Computed values

With r2SCAN, we obtain for the (C(S)–C(S)) defect complex in molybdenite (MoS2) (No. 194) (2H polytype, at the measured lattice, charge 0, D3h symmetry, local vibrational mode: the 3rd highest of 5, shared by the defect's C and C, 2-fold degenerate) a mode kinetic energy fraction on the second of the defect's two C atoms of 0.50 and a fraction of the mode's kinetic energy on one of the two C atoms of the defect of 0.49.
With r2SCAN+rVV10, we obtain for the band of the bend of SiH bonded to two Ge and Si (4 modes per cell) at the reacting site before the step H* + H* → H2(g) (at the two atoms of one dimer (Si-H and Si-H)) on otherwise clean Si0.25Ge0.75(001)-2×1 (2.5 nm² surface cell) (remark: not checked against measurements) an IR intensity per cell with the field normal to the surface of 0.5 km/mol.